Simulation summary

Me2S2 adsorbed on α-cristobalite SiO2(101) with 4.9 single silanols per nm², undissociated, 0.61 molecules/nm²; r2SCAN+rVV10; net charge of the adsorbed species by Bader partitioning: 0.09 e; vacuum-level change caused by the adsorbate: -0.50 eV